Q: What does DFT-HSE06 give for La2O2Te (I4/mmm)?
A: The ΔEf is -3.18 eV per atom.

Q: What does DFT-r2SCAN give for the (100) surface plane of δ-FeAl3Si2 (Pbcn) (no spin)?
A: The work function is 4.62 eV.

Task: estimate the HSE06 fit to orders result for La2Co2O3Se2 (I4/mmm) (transition: Néel).
Answer: Curie–Weiss temperature ΘCW from a spin-model fit to HSE06 energies of magnetic orders -184 K

Q: What does DFT-r2SCAN give for the (311) surface plane of Nd2MnGa6 (Fm-3m)?
A: The work function is 3.78 eV.

Task: estimate the DFT-r2SCAN result for Rb2CrSe3 (C2/c) (remark: the magnetic order is undecided).
Answer: largest site-resolved magnetic moment 2.23 μB, spontaneous magnetization 0.12 T and energy advantage of parallel spin alignment over the best alternative arrangement 2 meV per magnetic atom

Task: estimate the a photovoltaic cell's simulation (drift-diffusion, with HSE06's gap and AMSET on r2SCAN's bands) result for SrSnS3 (Pnma).
Answer: power conversion efficiency (PCE) under sunlight 8.56 %, fill factor (FF) under sunlight 78 %, short-circuit current density Jsc normalized to solar irradiance 130 mA/W and open-circuit voltage under solar illumination 0.85 V

Task: estimate the DFT-r2SCAN result for Sc2Ni (Fd-3m).
Answer: ΔEf -0.32 eV per atom

Task: estimate the r2SCAN+rVV10 result for wurtz-stannite Ag2CdGeS4.
Answer: magnetization M 0.00 μB per atom